1. In<sub>3</sub>Ga<sub>3</sub>S<sub>2</sub>Se<sub>4</sub> (No. 156), neutral antisite In on the Ga sublattice (site 1 of 3), supercell size: 36 atoms: rVV10 average outward relaxation of the first-neighbor shell around the defect 0.145 Å, maximum atomic displacement in the host lattice 0.188 Å
2. Au<sub>5</sub>Ag<sub>4</sub>In<sub>2</sub> (No. 55), neutral antisite Au on the In sublattice, supercell size: 44 atoms: DFT (r2SCAN) average outward relaxation of the first-neighbor shell around the defect -0.018 Å, maximum atomic displacement in the host lattice 0.086 Å
3. V<sub>6</sub>MoAl (No. 200), neutral vacant Mo site, supercell size: 32 atoms: DFT (r2SCAN) average outward relaxation of the first-neighbor shell around the defect -0.013 Å, maximum atomic displacement in the host lattice 0.038 Å
4. Pt<sub>7</sub>Ag<sub>5</sub> (No. 12), neutral vacant Pt site (next to 6 Ag and 6 Pt), supercell size: 36 atoms: DFT (r2SCAN) average outward relaxation of the first-neighbor shell around the defect -0.035 Å, maximum atomic displacement in the host lattice 0.079 Å
5. Y<sub>4</sub>AuGaO (No. 11), neutral vacant Au site, supercell size: 28 atoms: DFT (r2SCAN) average outward relaxation of the first-neighbor shell around the defect -0.178 Å, maximum atomic displacement in the host lattice 0.553 Å
6. Ta<sub>5</sub>Rh (No. 65), neutral vacant Ta site (next to 8 Ta), supercell size: 36 atoms: DFT (r2SCAN) average outward relaxation of the first-neighbor shell around the defect -0.104 Å, maximum atomic displacement in the host lattice 0.117 Å
7. MnAu<sub>2</sub>Al (No. 194), neutral antisite Al on the Mn sublattice, supercell size: 32 atoms: DFT (r2SCAN) average outward relaxation of the first-neighbor shell around the defect -0.027 Å, maximum atomic displacement in the host lattice 0.080 Å
8. In<sub>4</sub>HgTe<sub>3</sub> (No. 13), neutral vacant In site (next to 2 Hg and 4 Te), supercell size: 32 atoms: DFT (r2SCAN) average outward relaxation of the first-neighbor shell around the defect -0.014 Å, maximum atomic displacement in the host lattice 0.221 Å